Simulation summary

We ran ωB97M-V without VV10//ωB97X-D3(BJ) on gaseous NiF(dmamp) (name: (1-dimethylamino-2-methyl-2-propoxo)fluoronickel) (remark: not checked against measurements) and found that its isotropic static electronic polarizability is 16.2 Å3. We ran r²SCAN on Si3N4 in P63/m (β-Si3N4-type structure, in uniaxial strain normal to (0001), lateral lattice held) and found that its d(Si–N) of the most stretched bond at tensile strain ε = 15% is 1.894 Å, its d(Si–N) of the most stretched bond at tensile strain ε = 18% is 1.930 Å, its d(Si–N) of the most stretched bond at tensile strain ε = 21% is 1.968 Å, its d(Si–N) of the most stretched bond at tensile strain ε = 24% is 2.006 Å, its d(Si–N) of the most stretched bond at tensile strain ε = 27% is 2.044 Å and its d(Si–N) of the most stretched bond at tensile strain ε = 30% is 2.084 Å. We ran DLPNO-CCSD(T)/CBS//B3LYP-D4 plus ωB97M-V/SMD solvation on the cleavage of the Si–Si bond in the Si cluster model SiH2(OH)-SiF3 by aqueous HF2⁻ (3 further explicit waters, etchant at 1 mol/L, associative path) (remark: this method missed its lab check) and found that its ΔG of the reactant complex vs. separated reactants (25 °C) is 11.2 kJ mol⁻¹, its G(TS1) − G(separated reactants) for Si–F formation at 25 °C is 28.4 kJ mol⁻¹, its G(first intermediate, adduct) − G(separated reactants) at 25 °C is 9.6 kJ mol⁻¹, its relative Gibbs energy of TS2 (Si-Si cleavage, 25 °C, separated reactants = 0) is 24.8 kJ mol⁻¹, its Gibbs free energy change at 25 °C from the separated reactants to the second intermediate, with the bond broken and a new group bonded to the central atom is 13.3 kJ mol⁻¹ and its ΔG‡ of TS3 for Si–F formation with H transfer at 25 °C, measured from the separated reactants is 33.6 kJ mol⁻¹. When a Cl atom (in Cl3Hf; bonded to Hf; accepting an H bond from N; one of 3 alike) of the adsorbed product of the step N-H* + HfCl4 → N-HfCl3* + HCl on TiN(111) with a complete NH monolayer at the would-be N positions (coverage 1.08 per nm²) is calculated with PBEsol ΔSCF on r2SCAN+rVV10 geometries (remark: not checked against measurements; an idealized termination; the product may have lower forms), the Cl 2p3/2 XPS chemical shift referenced to Cl bonded to Hf in the free HfCl4 molecule after addition of the adsorbate-free surface's work function is -5.05 eV. We ran HSE06 on r2SCAN geometries on an O atom (neighbours In at 2.14 Å (which has 6 O), In at 2.17 Å (6 O), In at 2.21 Å (5 O), In at 2.22 Å (5 O); 3.46 Å from the defect) at an O vacancy holding one H (charge +1; as H on metal; the missing O was bonded to 4 In; nearest metals In at 2.2 Å, In at 2.3 Å, In at 2.4 Å, In at 2.5 Å and In at 3.7 Å) in amorphous In-Ga-O with In:Ga = 1:1 (remark: such values missed their lab check; a learned potential made the glass) and found that its ¹⁷O NMR quadrupolar coupling parameter C_Q is -1.68 MHz and its η (EFG) is 0.46. When the reaction MoCp(NH)* → Mo(NH)* + (Cp)* on Mo/N-terminated β-Mo2N(001) is calculated with harmonic transition-state theory on RPBE//rev-vdW-DF2 (remark: the program warned about an electronic state; the saddle has no imaginary mode on a rigid slab; close to its periodic image, so may depend on the cell's size; a much lower path may exist; DFT didn't follow the whole path), the log10 kb (s⁻¹ per site, unit coverages) at 300 °C is 5.9. We ran r2SCAN ΔSCF on an O atom (bonded to 3 Hf at 2.08 to 2.27 Å; 2.3 Å from the defect's centre; 4.7 Å into the monoclinic HfO2(010) from the electrode's outer plane) at an O vacancy (4.3 Å into the monoclinic HfO2(010) from the electrode's outer plane) in a stack of TiN(001)/m-HfO2(010)/TiN(001) stack with 3.7 extra O atoms per nm² (remark: atoms' shifts narrowly missed their lab check; one small model of the interface; includes a wider rearrangement of the stack; the oxide's binding energies are probably too high) and found that its O 1s binding energy relative to the Fermi level, calibrated to one measured line is 530.91 eV. When near-interfacial H_i defect in an a-Al2O3/a-InGa3Zn2O8 stack (0.6 Å into the amorphous InGa3Zn2O8 from interface 1, bonded to 1 O at charge +1, bonded to 1 Zn at charge -1) is calculated with r²SCAN (remark: one site in one model; its depth differs with its charge; the same calculation in HSE06 missed its lab check), the effective correlation energy U_eff at charge state 0 is -3.57 eV. When randomly placed Si atoms on Ru sites in Ru in P63/mmc (12.0 per 100 lattice sites, atoms at rest, averaged over directions) is calculated with LDA + Kubo-Greenwood on PBEsol geometries (remark: not checked against measurements), the residual resistivity ρ0 is 72.6 uOhm cm and the specific residual resistivity of the defects ρ0/c is 6.1 μΩ cm per % of sites. We ran ωB97X-D3(BJ) on gaseous Hf(MeCp)Me⁻ (doublet, anion of: methyl(methylcyclopentadienyl)hafnium) and found that its zero point energy (ZPE) is 3.884 eV. We ran r2SCAN on r2SCAN+rVV10 geometries on one He atom in amorphous carbon hydrogenated to 36 at.% H (model composition C96H54) (at one cell's bottleneck, in a ring of 23 C atoms, centred 1.66 Å from the nearest atom of the undisturbed glass, closest contact He to H 1.74 Å) (remark: not checked against measurements; the glass is a bond-switching model) and found that its Ea for permeation (highest transition state on the easiest route through the glass vs. the free gas) is 0.55 eV and its diffusion activation energy ED (maximum along the most favourable pathway through the glass, measured from the most stable site) is 0.50 eV. We ran HSE06 + one-dimensional multiphonon theory on Cu on In's site in bixbyite In2O3 in Ia-3 (on the In site with 6 O neighbours at a mean 2.18 Å, net spin 2 μB at charge 0 and 1 μB at charge -1, in a metastable form at charge -1) (remark: such values missed their lab check badly, and real capture can be far faster) and found that its σn(T = 300 K) for direct multiphonon capture of an electron at a defect of charge 0 is 1e-15 cm², its σn(T = 150 K) for direct multiphonon capture of an electron at a defect of charge 0 is 1.7e-15 cm², its σn(T = 450 K) for direct multiphonon capture of an electron at a defect of charge 0 is 7.3e-16 cm², its direct multiphonon electron capture coefficient at 300 K for the defect in charge state 0 is 2.6e-08 cm³/s and its activation energy of the electron capture cross-section near 300 K, charge state 0 is -0.02 eV. When Cr single atom on free-standing 1H-phase MoS2 monolayer with one Re dopant occupying one Mo site (at the transition state for passing through) is calculated with r2SCAN+rVV10 (remark: the top is a crossing of two electronic states), the nearest-neighbor Cr–S distance is 2.30 Å and the deformation energy, E_def, of the 2D sheet is 3.92 eV. When one Ar atom in fluorine-doped silicate glass (SiOF) with 7 at% F (Si36F8O68 supercell) (at one cell's bottleneck, in a ring of 7 Si and 7 O atoms, centred 2.01 Å from the nearest atom of the undisturbed glass, closest contact Ar to O 2.72 Å, at the transition state) is calculated with r2SCAN+rVV10 (remark: the glass is a bond-switching model), the Bader atomic charge Q(Ar) is 0.00 e, the greatest distance moved by any atom of the glass is 0.72 Å and the glass-network distortion energy ΔE_dist is 0.44 eV. When substitutional Fe on the Si site in zincblende SiGe (an ordered alloy, net spin 5 μB at charge -1 and 4 μB at charge -2) is calculated with HSE, the (-/2-) double acceptor level above the valence band is 0.88 eV and the (-/2-) double acceptor level below the conduction band is 0.21 eV. When F bound to the Ru vacancy in Ru2Al3 in I4/mmm (F next to 5 Al) is calculated with r²SCAN, the ħω_min of the three F normal modes (frozen host) is 16 meV, the second-lowest of the three local vibrational mode energies of F (host atoms fixed) is 16 meV and the energy of the highest of the three local vibrational modes of F in a frozen host lattice is 50 meV. We ran ωB97X-D3(BJ) on gaseous TeMeCl (name: chloro(methyl)tellurium) and found that its R_Te–C is 2.116 Å, its R_Te–Cl is 2.329 Å and its θ(C–Te–Cl) is 94 degrees. We ran r2SCAN+rVV10 on the reaction O-H* + Ru(tmm)(CO)3 → O-Ru(CO)3(tmm·H)* (Ru(tmm)(CO)3 = tricarbonyl(trimethylenemethane)ruthenium) on a-TiO2 with an OH site density of 4.1 sites/nm² (1.46 nm² cell) (remark: this method missed its lab check on barriers; one patch of a glass that a learned potential made) and found that its activation barrier relative to the adsorbed state is 1.13 eV and its ETS relative to the separated reactants is 0.29 eV. We ran rev-vdW-DF2 on a cluster of 3 Ir atoms on the 2×1-reconstructed Si(100) surface with one F adsorbed on each dimer atom (lowest form found, including any reaction with the surface) (remark: the same calculation in r2SCAN+rVV10 missed its lab check; an atom lies within the surface; may include a change of the surface itself; it reacts with the surface, and a lower structure may well be missing) and found that its binding energy per atom relative to isolated adatoms (positive = bound) is 1.07 eV. When the reaction Mg (adatom) + In (top layer) → Mg (top layer) + In (adatom) (an adatom's exchange into the top layer) on InN(11-20) clean surface (1.40 nm² cell) is calculated with r2SCAN+rVV10 (remark: not checked against measurements), the activation energy Ea is 0.44 eV and the activation energy for the back reaction is 1.61 eV. When a C atom (in C6H6N; bonded to H and 2 C; one of 4 alike) of the adsorbed product of the step aniline → NHPh* + H* (aniline dissociates at a bond to H) on bare Cu(111) (coverage 1.14 per nm²) is calculated with PBEsol ΔSCF on r2SCAN+rVV10 geometries (remark: its lab check passed, but had no case like this; the product may have lower forms), the C 1s binding energy (referenced to the Fermi level, calibrated to one measured line) is 284.19 eV. We ran transition-state theory on optB88-vdW//r2SCAN+rVV10 on chlorotrimethylsilane adsorbed on clean Mo(110) surface (1.12 nm² cell, gas at 10 Pa) (remark: not checked against measurements) and found that its log₁₀ of the equilibrium fractional surface coverage of the undissociated molecule at 250 °C, reactions excluded is -4.9. When the reaction Ti(N(CH3)2)2* + H* → Ti(N(CH3)2)* + HN(CH3)2* on Si/Ti-terminated Ti5Si3(0001) is calculated with harmonic transition-state theory on optB88-vdW//rev-vdW-DF2 (remark: the same calculation in rev-vdW-DF2 missed its lab check on barriers; the program warned about an electronic state; the saddle is only one stage's, and another may be higher; DFT didn't follow the whole path), the lg(kf/s⁻¹) at 200 °C, site-normalised, unit coverages is -9.5, the lg(kf/s⁻¹) at 300 °C, site-normalised, unit coverages is -5.4, the lg(kf/s⁻¹) at 400 °C, site-normalised, unit coverages is -2.5 and the log10 kb (s⁻¹ per site, unit coverages) at 300 °C is 9.8. We ran rev-vdW-DF2 on the reaction cyclo[CH(SiI2)CHCHCHCH]* → cyclo[CH(SiI)CHCHCHCH]* + I* on Si-terminated NbSi2(10-12) and found that its breaking I-Si bond distance at the TS is 3.84 Å, its absolute value of the transition-state imaginary frequency, frozen slab is 15 cm⁻¹, its net Bader charge of the adsorbate at the transition state is -1.87 e and its zero-point vibrational energy correction to the forward reaction barrier is 0.00 eV.